Simulation summary

With r2SCAN shifted to the HSE06 gap, we obtain for PaIO6 in R-3 a refractive index at long wavelengths of 1.94, an electronic permittivity of 3.78, a refractive index at 589 nm of 1.99, a birefringence at long wavelengths of 0.002, a birefringence at 589 nm of 0.001 and a Abbe number of 30.
Calculations on CuRhS2 in P21/m with r²SCAN yield a mean electron mass of 0.37 m_e.
Calculations on Ca3Pd4Bi2 in C2/m with r²SCAN yield an electrons per atom (filled shells, Pd 4d) of 9.6, a band centre from the Fermi level (filled shells, Pd 4d) of -2.81 eV, an electrons per atom (filled shells, Bi 6s) of 1.8, a band centre from the Fermi level (filled shells, Bi 6s) of -11.33 eV, an electrons per atom (filled shells, Bi 6p) of 4.0 and a band centre from the Fermi level (filled shells, Bi 6p) of -2.95 eV.
Calculations on La3IrIn2 in Cmmm with r²SCAN yield a resistivity times mean free path along worst axis of 29.2 ×10⁻¹⁶ Ω m².
Calculations on C22H18N2O4 in P-1 with r2SCAN+rVV10 yield a mean Bader charge (C) of 0.23 e, a mean Bader charge (H) of 0.14 e, a mean Bader charge (O) of -1.24 e and a mean Bader charge (N) of -1.33 e.
With r2SCAN+rVV10, we obtain for La2RhTe in R-3m a computed band gap of 0.00 eV.
Calculations on HgMn4Br8 in R-3m with r2SCAN+U+rVV10 yield an electron density of states mass of 4.4 m_e, an effective density of conduction states at 300 K of 2.3e+20 per cm³, a distance to the next conduction band of its spin of 0.00 eV, a distance to the conduction bottom of the other spin of 0.61 eV, a hole mass of 1.4 m_e and a hole density of states mass of 2.5 m_e.
With r²SCAN, we obtain for CaScHfPt2 in I-4m2 a bulk modulus of 106 GPa.
Calculations on K2LaBiTe4 in P2/m with r2SCAN+rVV10 yield a nearest neighbours (Bi–Te) of 3.17 Å, a nearest neighbours (La–Te) of 3.22 Å and a nearest neighbours (K–Te) of 3.49 Å.
With r2SCAN+rVV10 shifted to the HSE06 gap, we obtain for La2PbAt2 in P-3m1 a computed onset above band gap of 0.25 eV, an onset of direct absorption at 10 per μm of 0.80 eV, a direct absorption at 589 nm of 19 per μm and an efficiency of an ideal solar cell 0.5 μm thick by direct absorption of 11.1 %.
Calculations on ZrTaCo in Fmmm with r²SCAN (remark: metallic, and in good metals electrons carry most of the heat) yield a bulk over shear modulus of 3.53, a longitudinal sound speed of 4.70 km/s, a transverse sound speed of 2.13 km/s, a mean sound speed of 2.40 km/s, a Debye temperature of 281 K and a minimum lattice thermal conductivity of 0.77 W/(m K).
Calculations on K3SnTe3 in P21/c with r2SCAN+rVV10 shifted to the HSE06 gap yield a refractive index at long wavelengths of 2.33, an electronic permittivity of 5.44, a refractive index at 589 nm of 3.00, a birefringence at long wavelengths of 0.093, a birefringence at 589 nm of 0.857 and an onset of direct absorption at 1 per μm of 2.07 eV.